crystal  symmetry  case  method  result
BaTe(100)/MgCN2(01-12) stack  -  -  r2SCAN+rVV10  W_sep 0.672 J/m2; shortest film–substrate distance 2.82 Å; interface dipole potential step ΔV -0.164 eV
Ti2Ge  I4/mcm  -  r2SCAN  net magnetic moment μ 0.00 Bohr magnetons per atom
Cu(001) on LaInO3(001) (orthorhombic perovskite structure)  -  -  r2SCAN+rVV10 with HSE06 band edges  electron barrier height 1.50 eV
In0.25Ga0.75As0.75Sb0.25/GaAs1−xSbx (x = 0.5625) heterostructure, coherently strained to (001)-oriented InP  -  -  HSE06+SOC  conduction band offset Ec(GaAs0.4375Sb0.5625) − Ec(In0.25Ga0.75As0.75Sb0.25) 0.326 eV; valence band offset Ev(In0.25Ga0.75As0.75Sb0.25) − Ev(GaAs0.4375Sb0.5625) -0.168 eV; computed energy gap of In0.25Ga0.75As0.75Sb0.25 0.534 eV; computed energy gap of GaAs0.4375Sb0.5625 0.693 eV
BaF2(111)/tetragonal ZrO2(101) stack  -  -  r2SCAN+rVV10  W_sep 0.988 J/m2; shortest film–substrate distance 2.10 Å; interface dipole potential step ΔV -1.19 eV
BaSnO3(110)/cubic SrZrO3(110) heterostructure, fit 2  -  -  r2SCAN+rVV10 with HSE06 band edges  valence band offset Ev(BaSnO3) − Ev(SrZrO3) -0.385 eV; conduction band offset Ec(BaSnO3) − Ec(SrZrO3) -2.65 eV
orthorhombic Al2Si3C4O  Cmc21, #36  -  r2SCAN+rVV10  modulus of rigidity 148 GPa; elastic modulus 357 GPa
CaF2(110)/cubic La2O3(110) heterostructure  -  -  r2SCAN+rVV10 with HSE06 band edges  valence band offset Ev(CaF2) − Ev(La2O3) -3.01 eV; conduction band offset Ec(CaF2) − Ec(La2O3) 1.57 eV
LaS(100)/In(001) stack  -  -  r2SCAN+rVV10  W_sep 1.15 J/m2; shortest film–substrate distance 3.39 Å; contact potential -2.11 eV
BaZnF4(010)/ZnGa2O4(110) heterostructure  -  -  r2SCAN+rVV10 with HSE06 band edges  valence band offset Ev(BaZnF4) − Ev(ZnGa2O4) -1.63 eV; conduction band offset Ec(BaZnF4) − Ec(ZnGa2O4) 1.12 eV
tetragonal Hf2Ta4N3  P42/mnm, #136  (113) face  r2SCAN  surface energy σ 2.27 J/m2
GaS(0001)/AlNbO4(110) heterostructure, fit 2  -  -  r2SCAN+rVV10 with HSE06 band edges  valence band offset Ev(GaS) − Ev(AlNbO4) 1.96 eV; conduction band offset Ec(GaS) − Ec(AlNbO4) -0.879 eV